DFT results

TiSiC2 in No. 160 by PBEsol -> harmonic mean of the directional hole effective masses 1.357 m0, Voigt–Reuss–Hill shear modulus 63.87 GPa, VRH Young's modulus 172.3 GPa, elastic tensor component C11 349.8 GPa, elastic tensor component C12 113.7 GPa
VMgO3 in No. 63 by PBEsol+U (remark: doubtful) -> harmonic mean of the directional hole effective masses 6.133 m0
half-Heusler RhHfAs by r²SCAN -> harmonic mean of the directional hole effective masses 0.248 m0
Sr2GeSe3 in No. 164 by PBEsol -> harmonic mean of the directional hole effective masses 0.887 m0, Voigt–Reuss–Hill shear modulus 30.79 GPa, VRH Young's modulus 76.86 GPa, elastic tensor component C11 88.06 GPa, elastic tensor component C12 24.40 GPa
BiSb3S2Te4 in No. 160 by r²SCAN+D3(BJ) -> harmonic mean of the directional hole effective masses 0.213 m0
NaLi2AcP2 in P-3m1 by r²SCAN+D3(BJ) -> harmonic mean of the directional hole effective masses 0.466 m0
TiMgO3 in No. 12 by LDA -> harmonic mean of the directional hole effective masses 2.427 m0
Pb2Cs2Br3Cl3 in No. 8 by PBEsol -> harmonic mean of the directional hole effective masses 0.707 m0, Voigt–Reuss–Hill shear modulus 6.91 GPa, VRH Young's modulus 18.34 GPa, highest Γ-point phonon frequency of the simulation cell 188.8 1/cm, mixing energy relative to CsPbBr3 and CsPbCl3 in the Cmcm structure 2.943 meV per atom, Poisson's ratio (Hill) 0.327
K2H2Se in No. 15 by PBEsol (remark: doubtful) -> harmonic mean of the directional hole effective masses 2.980 m0
CsTaO3 in R-3 by revTPSS -> harmonic mean of the directional hole effective masses 1.597 m0
LuScCu2O2Se2 in P4mm by TASK (remark: doubtful) -> harmonic mean of the directional hole effective masses 0.763 m0
Cu2ScNaCl6 in No. 148 by PBEsol (remark: doubtful) -> harmonic mean of the directional hole effective masses 2.603 m0
CdSiTeO6 in No. 149 by r²SCAN (remark: doubtful) -> harmonic mean of the directional hole effective masses 1.166 m0
Mg2Na2Si2O7 in No. 162 by r²SCAN (remark: doubtful) -> harmonic mean of the directional hole effective masses 1.710 m0
AlAuS2 in No. 84 by TASK -> harmonic mean of the directional hole effective masses 0.810 m0
TlCu2BSe4 in No. 82 by mBJ (remark: doubtful) -> harmonic mean of the directional hole effective masses 0.251 m0
In3Al2P5 in R3m by PBEsol -> harmonic mean of the directional hole effective masses 0.236 m0, Voigt–Reuss–Hill shear modulus 36.49 GPa, VRH Young's modulus 93.98 GPa, elastic tensor component C11 129.1 GPa, elastic tensor component C12 49.25 GPa
AlMg2CuTe4 in No. 121 by PBEsol -> harmonic mean of the directional hole effective masses 0.433 m0, Voigt–Reuss–Hill shear modulus 16.17 GPa, VRH Young's modulus 43.33 GPa, elastic tensor component C11 57.79 GPa, elastic tensor component C12 38.19 GPa, elastic tensor component C13 37.92 GPa
Cd2Ca2AsS2Cl in No. 44 by OFR2 (remark: doubtful) -> harmonic mean of the directional hole effective masses 1.145 m0
GaAl2P2N in Imm2 by LDA -> harmonic mean of the directional hole effective masses 0.320 m0, Voigt–Reuss–Hill shear modulus 57.08 GPa, VRH Young's modulus 146.9 GPa, Poisson's ratio (Hill) 0.287, Vickers hardness (empirical model) 8.618 GPa
PGaO2S in No. 99 by MGGAC -> harmonic mean of the directional hole effective masses 0.561 m0
Zn2Hg2Se3Te in No. 160 by mTASK -> harmonic mean of the directional hole effective masses 0.176 m0
Al6N5As in No. 157 by r²SCAN (remark: doubtful) -> harmonic mean of the directional hole effective masses 1.724 m0
RbAsCl3F in No. 1 by LDA (remark: doubtful) -> harmonic mean of the directional hole effective masses 2.860 m0
Be2HgS2Se in No. 160 by MVS -> harmonic mean of the directional hole effective masses 0.523 m0
InAl4As3Bi2 in No. 44 by LAK -> harmonic mean of the directional hole effective masses 0.141 m0
SnRb2BrI3 in No. 71 by r²SCAN -> harmonic mean of the directional hole effective masses 0.133 m0
LiH3SO in No. 12 by r²SCAN (remark: doubtful) -> harmonic mean of the directional hole effective masses 1.684 m0
PtSn2S4Se2 in No. 12 by rMS-RPBEl -> harmonic mean of the directional hole effective masses 0.487 m0
PbB2ZrSO5 in No. 1 by r²SCAN -> harmonic mean of the directional hole effective masses 1.298 m0, highest Γ-point phonon frequency of the simulation cell 1314 1/cm, mixing energy relative to PbB2ZrO6 and PbB2ZrS6 in the R-3 structure 2.737 meV per atom
Al3P2As in No. 31 by PBEsol -> harmonic mean of the directional hole effective masses 0.396 m0, Voigt–Reuss–Hill shear modulus 43.72 GPa, VRH Young's modulus 111.3 GPa, Poisson's ratio (Hill) 0.273, Vickers hardness (empirical model) 6.602 GPa
Mg2CaSb2 in No. 164, (0001) biaxial strain, ε = +3% by PBEsol -> harmonic mean of the directional hole effective masses 0.187 m0, strain energy Es 14.04 meV per atom, mean biaxial stress (tension positive) 2.585 GPa